Calculated properties

Q: What does r2SCAN shifted to the HSE06 gap give for CsCoC₄O₄ [I-4, no. 82]?
A: The long-wavelength refractive index is 1.79, the electronic contribution to the dielectric constant is 3.21, the 589 nm refractive index is 1.85, the long-wavelength birefringence is 0.029, the optical anisotropy Δn (589 nm) is 0.032 and the Abbe number is 20.

Q: What does r2SCAN shifted to the HSE06 gap give for Li₂HfTeO₆ [R3, no. 146]?
A: The long-wavelength refractive index is 1.90, the electronic contribution to the dielectric constant is 3.62, the 589 nm refractive index is 1.93, the long-wavelength birefringence is 0.009, the optical anisotropy Δn (589 nm) is 0.011 and the Abbe number is 45.